An O atom (bonded to 1 In and 3 Zn; 2.90 Å from the defect) at an O vacancy with one H 2.7 Å away (charge -1; as H on metal; the missing O was bonded to 1 In and 3 Zn; the metals nearest to the vacant site are Zn at 1.6 Å, Zn at 1.8 Å, In at 2.0 Å, Zn at 2.2 Å and Zn at 3.1 Å) in amorphous 5:1:6 indium-gallium-zinc oxide was studied in HSE06 on r²SCAN geometries (remark: such values missed their lab check; a learned potential made the glass; it may ionize in a larger cell; metals trap two of the electrons, and in HSE06 such forms are almost never as stable as charge +1), where its quadrupole coupling C_Q of ¹⁷O equals -2.90 MHz. The reaction O-Si(SiCl3)Cl2* + H2O2 → O-Si(SiCl3)Cl(OOH)* + HCl (co-reactant's ligand exchange; following O-H* + Si2Cl6 → O-Si(SiCl3)Cl2* + HCl; the grafted Si is bonded to one O of the surface; SiCl3 = trichlorosilyl) on hydroxylated α-cristobalite SiO2(101) (single silanols, 4.9 OH/nm²) (slab area 1.63 nm² per cell) was studied in transition-state theory on HSE06-D3(BJ)//r²SCAN+rVV10 with a ωB97M-V cluster correction (remark: r2SCAN+rVV10 missed its lab check on barriers), where its log10 of the rate constant of crossing the barrier in s⁻¹ (from the adsorbed state, 300 °C) equals 4.2 and its log10 of the rate constant of crossing the barrier in s⁻¹ (from the adsorbed state, 400 °C) equals 5.3. A Ga atom (in C2H6Ga; bonded to 2 C, and to As of the surface) of reacted GaMe3 (split into C2H6Ga (on As) and CH3 (on Ga)) on bare In0.5Ga0.5As(110) surface (at a coverage of 0.69/nm²) was studied in r²SCAN ΔSCF on r²SCAN+rVV10 geometries (remark: its lab check passed, but had no case like this; the alloy is an ordered stand-in; other products may be lower), where its core-level Ga 2p3/2 binding-energy shift (relative to the substrate's own line) equals 0.49 eV, its initial-state part of the Ga 2p3/2 shift (relative to the substrate's own line) equals -0.12 eV and its final-state (screening) part of the Ga 2p3/2 shift (relative to the substrate's own line) equals 0.61 eV. Within HSE06, a Ge dangling bond (backed by two Si and one Ge) with N in place of the Ge near the interface of SiO2 on relaxed Si0.25Ge0.75(001) (0.9 angstroms inside the Si0.25Ge0.75 from interface 1) (remark: one site in one model; a metastable level; this method missed its lab check) is found to have a transition level above valence band of Si0.25Ge0.75 (-1/-2) of 0.82 eV. Within ωB97M-V//r²SCAN+rVV10 with a CCSD(T) cluster correction, the reaction P(SiH3)3(g) + Cl* → P(SiH3)2* + SiH3Cl(g) (exchange with a surface group; the two bonds swap partners) at a surface Ge atom on Cl/Ge(001)-(2×1) (periodic surface cell, 2.56 nm²) (remark: not checked against measurements; includes a rearrangement after desorption) is found to have a desorption energy of the gaseous product of -0.02 eV. Within HSE06, Al on Si's site next to a vacancy of C in 4H-SiC [P63mc] (on the hexagonal site of Si and the quasi-cubic site of C, net spin 0 μB at charge -1 and 1 μB at charge -2, in a metastable form at charge -1) (remark: the spin is unsure; a lower electronic state was found; such values missed their lab check) is found to have a relaxation energy (charge -1, from the geometry of charge -2) of 0.56 eV, a Huang Rhys factor (charge -1, from the geometry of charge -2) of 15, an effective phonon energy (charge -1, along the -1/-2 configuration coordinate) of 34 meV, a relaxation energy (charge -2, from the geometry of charge -1) of 0.54 eV, a Huang Rhys factor (charge -2, from the geometry of charge -1) of 14 and an effective phonon energy (charge -2, along the -1/-2 configuration coordinate) of 34 meV. The band of the C-C stretch of CH3 bonded to C (mixed with the rock of CH3 bonded to C; the 2nd highest in wavenumber of 4 such; one mode per cell) at the reacting site before the step O-SiH2(NHtBu)* + H2O → O-SiH2(OH)* + tBuNH2 (earlier: SiH2(NHtBu)2 binds at O-H and loses NHtBu as tBuNH2) on amorphous InGaZnO4 with 6.9 OH per nm² (1.2 nm² cell) was studied in rev-vdW-DF2 (remark: one small patch, and a learned potential made the glass), where its mean length of the stretching bonds equals 1.537 Å. Within TASK on r²SCAN geometries, F-43m InP containing 3.1×10²⁰ cm⁻³ of Hg_In defects (1.56% of In sites) (periodically arranged neutral impurities, cell dimensions from r2SCAN+rVV10 for the undoped crystal, no spin-orbit interaction) (remark: the same calculation in HSE06 missed its lab check) is found to have a theoretical change in the band gap on doping (between the host-like band edges) of -0.072 eV. Zn diffusing by the vacancy mechanism in tetragonal iridium(IV) oxide [#136] (substitutional on the Ir site, paired with V_Ir) was studied in optB86b-vdW on r²SCAN geometries (remark: the same calculation in r2SCAN missed its lab check; a structure wasn't relaxed in its final electronic state), where its activation energy of diffusion at a fixed vacancy concentration equals 4.02 eV. Within ωB97X-D3(BJ), the SnH2Cl2 + BH3 → SnH3Cl + BH2Cl TS (ligand exchange, gas phase) (S = 0 pathway) is found to have a B-Cl distance (forming bond) of 2.01 Å and a B-Cl Mayer bond order (forming bond) of 0.68. Within r²SCAN+rVV10, one Ar atom in amorphous Sc2O3 (at one cell's lowest site, centred 2.06 Å from the nearest atom of the undisturbed glass, closest contact Ar to O 2.53 Å) (remark: not checked against measurements; a learned potential made the glass; bonds of the glass change) is found to have a solution energy (from the free gas, negative if bound) of 2.30 eV and a zero-point correction to the solution energy of 0.04 eV. A nearest-neighbor O_P–O_P pair in cubic indium monophosphide [#216] (charge +1, spin 1/2, about Cs symmetry, nucleus: P with 4 In at 2.56 Å, 6.53 Å from the atom with the most spin, mean of 2 alike) was studied in PBEsol on HSE06 geometries (remark: this charge is never the stable one), where its net spin on the atom (in its Voronoi cell) equals 0.013 electrons. Within PBEsol, random substitution of iridium by argon in cubic iridium [#225] (defect-to-lattice-site ratio 5.8:100) is found to have a density of states at the Fermi level of 0.97 states/(eV atom). the gas-phase dissociation Te(NHMe)(NEtMe)⁺ → Te(NEtMe) + NHMe⁺ (rearranged) was studied in ωB97M-V//ωB97X-D3(BJ) (remark: not checked against measurements; the ion is at best metastable), where its dissociation energy at 0 K equals 0.83 eV. Within LAK on r²SCAN+rVV10 geometries, HfS2 (P-3m1) with As on 1.04% of the S sites (3.1×10²⁰ cm⁻³) (bulk layered crystal, periodic array of neutral dopants, at the undoped r2SCAN+rVV10 lattice, no spin-orbit coupling) (remark: not checked against measurements) is found to have a band velocity relative to the undoped band's (corrected for the array's band folding, valence band, at the level that one hole per dopant would reach) of 0.93, a spectral weight kept by the unfolded band (valence band, at the level that one hole per dopant would reach) of 80 %, a share of the band on As (valence band, at the level that one hole per dopant would reach) of 6.2 % and a share of the band on the replaced atom before doping (valence band, at the level that one hole per dopant would reach) of 1.0 %. Within r2SCAN, an O atom (neighbours Ga at 1.79 Å (which has 4 O), Ga at 1.89 Å (3 O), Ga at 2.00 Å (5 O); 2.77 Å from the defect) at an O vacancy with one H 3.0 Å away (charge +1; as H on metal; the missing O was bonded to 2 In and 2 Ga; the metals nearest to the vacant site are In at 2.2 Å, Ga at 2.4 Å, Ga at 2.4 Å, In at 2.8 Å and Ga at 3.4 Å) in a-In-Ga-O (cation ratio In:Ga = 1:1) (remark: such values missed their lab check; a learned potential made the glass) is found to have a quadrupole coupling C_Q of ¹⁷O of 6.05 MHz and a field-gradient asymmetry η of 0.63. Within HSE06, substitutional niobium (Nb_Hf) near the interface in an amorphous HfO2-on-SiO2 stack, both layers amorphous (7-coordinated site (all O) in amorphous HfO2, 0.2 Å away from interface 2) (remark: one site in one model; not converged with the cell's size; this method missed its lab check; includes rebonding) is found to have a vertical level above valence band of amorphous HfO2 (charge 0 to -1) of 5.49 eV, a relaxation energy after the vertical transition (charge 0 to -1) of 1.39 eV, a vertical level above valence band of amorphous HfO2 (charge -1 to 0) of 2.59 eV, a relaxation energy after the vertical transition (charge -1 to 0) of 1.51 eV and a mass-weighted displacement ΔQ between the charge states (0/-1) of 22.0 amu^½ Å. Within HSE06 on r²SCAN geometries, Ce_Zn-doped MgZnO2 (Pmc21) at 6.25% site fraction, 1.3×10²¹ Ce/cm³ (atomically ordered alloy, neutral dopants on a regular lattice, r2SCAN cell of the dopant-free crystal, SOC off) (remark: not checked against measurements) is found to have a shift of the valence band edge on doping (aligned at the host's cores) of -0.050 eV, a spectral weight kept by the valence band edge of 89 %, a share of the valence band edge on Ce of 0.1 %, a shift of the conduction band edge on doping (aligned at the host's cores) of -0.113 eV, a spectral weight kept by the conduction band edge of 93 % and a share of the conduction band edge on Ce of 2.3 %. Within harmonic transition-state theory on optB88-vdW//rev-vdW-DF2, *SiF2N(CH3)2 → *SiFN(CH3)2 + *F on the Si/Ti-terminated Ti5Si3(0001) facet (remark: the same calculation in rev-vdW-DF2 missed its lab check on barriers; the program warned about an electronic state; the barrier may be too low, as DFT didn't follow the whole path) is found to have a log10 of the forward rate constant in s⁻¹ (200 °C) of 7.0, a log10 of the forward rate constant in s⁻¹ (300 °C) of 8.0, a log10 of the forward rate constant in s⁻¹ (400 °C) of 8.7 and a log10 of the backward rate constant in s⁻¹ (300 °C, per site at unit coverages) of 0.3. Within HSE06-D3(BJ)//r²SCAN+rVV10, the reaction BH3(g) → BH2* + H* (dissociative adsorption; BH2 goes to the Ge atom and H to the Si atom) at the two atoms of one dimer (bare Si and bare Ge) on clean Si0.5Ge0.5(001)-(2×1) strained to Si (−2.0%) (periodic surface cell, 2.36 nm²) (remark: not checked against measurements; one random arrangement of the alloy; other bonds change too) is found to have a reaction energy (from the separated reactants to the product) of -1.82 eV. Within r²SCAN+rVV10 on rescaled rev-vdW-DF2 geometries, inward diffusive transport of C at the mixed Si–Ti termination of TiSi(210) (axes b < c < a, 1.0 C atoms/nm², from its most stable site on the surface to that up to 2.15 Å deep) (remark: not checked against measurements) is found to have an overall barrier (without zero-point energy) of 0.56 eV. intermediate 1 in the scission of the In-O bond of In2O3 (cluster model In(OH)F(H2O)-OIn(OH)2(H2O)) by the HF2⁻ anion in an aqueous medium (3 further explicit waters, etchant at 1 mol/L, a path on which the metal first binds the new group; at this point: with the bond whole and a new group other than water on the metal) was studied in ωB97M-V/SMD//B3LYP-D4, where its In-O Wiberg bond order (bond to the leaving group) equals 0.34, its intrinsic atomic orbital charge on the central In equals 1.59 e and its intrinsic atomic orbital charge on the leaving O equals -0.91 e. Mg at the coincidence interface of Ir(111) with Ta-terminated WC-type TaN(0001) (most stable site, one solute atom per 1.02 nm², matched at 16:13 surface cells, rotated by 13.9°, TaN strained by 2.7% and 2.7%) was studied in r2SCAN (remark: an idealized interface, with no sites tried inside the TaN), where its shortest Mg-Ir distance from the solute equals 2.68 Å, its Bader charge of the Mg solute equals 1.64 e and its Voronoi volume of the Mg solute equals 14.8 Å³. Within optB86b-vdW on r²SCAN geometries, solute Be atoms in cubic nickel disilicide [#225] (element-rich limits at μ_i = μ_i(pure element) or where a vacancy formation energy reaches zero, other compounds neglected) (remark: the same calculation in r2SCAN missed its lab check; this route is in doubt) is found to have an equilibrium activation energy of diffusion by Si vacancies, from its most stable site (Ni-rich) of 1.57 eV and an equilibrium activation energy of diffusion by Si vacancies, from its most stable site (Si-rich) of 2.06 eV.